Computed values

Q: What does PBEsol with the coupling to phonons give for hexagonal Be2Li4GeSi (P-6m2)?
A: The electronic specific heat coefficient γ is 2.25 mJ/(mol K²).